Simulation summary

Calculations on ordered Cs$_{2}$SnBr$_{0.5}$Cl$_{1.5}$I$_{2}$ in C2/m, #12 with HSE06 hybrid DFT yield a mixing enthalpy with respect to I4/mmm Cs$_{2}$SnCl$_{2}$I$_{2}$ and I4/mmm Cs$_{2}$SnBr$_{2}$I$_{2}$ of 0.808 meV atom⁻¹.
With HSE06 hybrid DFT, we obtain for ordered Cs$_{2}$SnBr$_{1.5}$Cl$_{0.5}$I$_{2}$ in C2/m, #12 a mixing enthalpy with respect to I4/mmm Cs$_{2}$SnCl$_{2}$I$_{2}$ and I4/mmm Cs$_{2}$SnBr$_{2}$I$_{2}$ of 0.655 meV atom⁻¹.